Simulation summary

* a-SiO$_{2}$ (4.1 OH/nm²), surface O atom (bonded to Si, and to W of the adsorbate; accepting an H bond from O; 0.6 Å below the adsorbate-free surface's top heavy atom) beside the adsorbed product of the step O-H* + O-W(NtBu)2(NMe2)* → (O)2W(NtBu)2* + HNMe2 (earlier: W(NtBu)2(NMe2)2 binds at O-H and loses NMe2 as HNMe2), coverage 0.69 × 10¹⁴ cm⁻²: HSE06 ΔSCF on r²SCAN+rVV10 geometries (remark: its lab check passed, but had no case like this; one small patch, and a learned potential made the glass; the surface is metastable, as it has a lower form; the product may have lower forms) O 1s binding energy (referenced to the vacuum level of the adsorbate-free surface, calibrated to one measured line) 537.50 eV, O 1s binding energy shift relative to the substrate peak -0.67 eV